Computed values

1. Au4In3Sn3 [P3m1]: r2SCAN C11 99.2 GPa, C12 70.7 GPa, C13 56.2 GPa, C33 130 GPa, C44 14.9 GPa, C14 1.5 GPa
2. CaCu8Sb4 [I4/m]: r2SCAN density of states at the Fermi level with spin-orbit coupling 0.29 per eV per atom
3. W2MoTe4S2 [P3m1]: r2SCAN+rVV10 real dielectric function ε1(633 nm) 15, dielectric loss factor ε″ at 633 nm wavelength 11
4. SnSiF6 [C2/c]: r2SCAN C44 25.0 GPa, C55 29.5 GPa, C66 16.5 GPa, C15 -8.1 GPa, C25 13.2 GPa, C35 7.4 GPa
5. RbTlCu2I4 [I222]: r2SCAN+rVV10 average volume per atom 36.5 Å3/atom
6. Nb5Rh6Ga [Immm]: r2SCAN bare intraband plasma frequency ħω_p 2.73 eV, smallest eigenvalue of the unscreened plasma frequency tensor 2.02 eV, lowest plasmon frequency 13.45 eV, opaque-surface solar absorptance α_sol 38 %, visible light transmission (VLT) through a 10 nm film 16 %, hyperbolic bandwidth 0.00 eV
7. Zr2V3Ir [P6_3/mmc]: r2SCAN theoretical band gap in the presence of spin-orbit coupling 0.00 eV
8. Sc3Cu2In4 [C2/m]: r2SCAN In 5p orbital occupancy per atom 2.5, band center ε_5p − EF of occupied In states -2.81 eV
9. K2MgSn2S6 [C2/m]: r2SCAN+rVV10 enthalpy of formation -1.08 eV/atom
10. Zr2Te3 [C2/c]: r2SCAN+rVV10 bare intraband plasma frequency ħω_p 3.50 eV, smallest eigenvalue of the unscreened plasma frequency tensor 2.47 eV, lowest plasmon frequency 17.34 eV, opaque-surface solar absorptance α_sol 56 %, visible light transmission (VLT) through a 10 nm film 40 %, hyperbolic bandwidth 0.00 eV
11. Ti4Nb3Mo4 [C2/m]: r2SCAN avg. Bader vol. (Ti) 11.6 Å3, avg. Bader vol. (Nb) 17.3 Å3, avg. Bader vol. (Mo) 20.9 Å3
12. Sc4Pd3Ge [R-3m]: r2SCAN (remark: metallic, and in good metals electrons carry most of the heat) B/G ratio 3.49, speed of sound (longitudinal) 4.87 km s⁻¹, transverse sound velocity 2.22 km s⁻¹, mean acoustic wave velocity 2.50 km s⁻¹, Debye temperature 283 K, κph,min 0.75 W m-1 K-1
13. SmAuIn [P-62m]: r2SCAN (remark: metallic, and in good metals electrons carry most of the heat) B/G ratio 2.39, speed of sound (longitudinal) 3.60 km s⁻¹, transverse sound velocity 1.86 km s⁻¹, mean acoustic wave velocity 2.09 km s⁻¹, Debye temperature 217 K, κph,min 0.50 W m-1 K-1
14. TlAlW2O8 [P-3m1]: r2SCAN Tl-site Vzz -7.80 ×10²¹ V/m², ηQ(Tl) 0.00, Al-site Vzz -0.043 ×10²¹ V/m², ηQ(Al) 0.00, magnitude of CQ(Al) 0.151 MHz, Al NQR frequency ν_NQR (highest line) 0.045 MHz
15. ScPtGa [Pnma]: r2SCAN ratio of absorption cross-section to particle volume for a small sphere suspended in water at wavelengths of 400 to 700 nm 17 μm²/μm³, ratio of absorption cross-section to particle volume for a small sphere suspended in water at wavelengths of 700 to 1350 nm 7.5 μm²/μm³
16. ZrCo2RuB [P4/mmm]: r2SCAN average volume per atom 12.4 Å3/atom